{"compound": "Rh2NiCu4", "space_group": "I4/mmm", "method": "PBEsol+SOC", "density of states within about 0.2 eV of the Fermi level [states/eV per atom]": 1.187, "largest spin moment on one atom [μB]": 0.397, "largest orbital moment on one atom, in size [μB]": 0.044}
{"compound": "BaCu2", "space_group": "Fd-3m", "method": "LDA", "remark": "without LO-TO splitting", "highest zone-center phonon frequency [cm-1]": 134}
{"compound": "VFeSb", "space_group": "P63/mmc", "method": "HSE06", "density of states within about 0.2 eV of the Fermi level [states/eV per atom]": 0.437}
{"compound": "Cs3KAu2AsP", "space_group": "Pm", "method": "PBEsol", "remark": "doubtful", "static dielectric constant": 14.4}
{"compound": "W3TaSi2C6", "space_group": "P3m1", "method": "r²SCAN", "formation energy [eV/atom]": 0.25}
{"compound": "LiCdInSe3", "space_group": "Cm", "system": "biaxially strained by +1.2% in the (001) plane", "method": "PBEsol", "volume [Å³/atom]": 26.7}
{"compound": "Ti6N", "space_group": "P-31m", "method": "MS-PBEl", "density of states within about 0.2 eV of the Fermi level [states/eV per atom]": 0.733}
{"compound": "Si3C", "space_group": "Pmn21", "method": "PBEsol", "remark": "doubtful", "electron-phonon coupling constant λ": 0.430, "electrons' mean free path at 300 K [nm]": 8.785}
{"compound": "Mo3WS12", "space_group": "P4", "method": "rVV10", "volume [Å³/atom]": 24.6}
{"compound": "Si5CGe4", "space_group": "I-4m2", "system": "under 12 GPa", "method": "r²SCAN", "lattice constant a [Å]": 3.623, "lattice constant c [Å]": 25.82, "density [g/cm³]": 4.341, "mean distance to the nearest neighbour [Å]": 2.203, "shortest distance from C to its first shell of neighbours [Å]": 2.027, "longest distance from C to its first shell of neighbours [Å]": 2.027}
{"compound": "Zr2TiSe3H3I3", "space_group": "Cm", "method": "PET-OMAD-S+D3(BJ) (machine-learned potential)", "volume [Å³/atom]": 18.2}
{"compound": "Rb2PdAgF6", "space_group": "Fm-3m", "method": "PBEsol", "formation energy [eV/atom]": -1.88}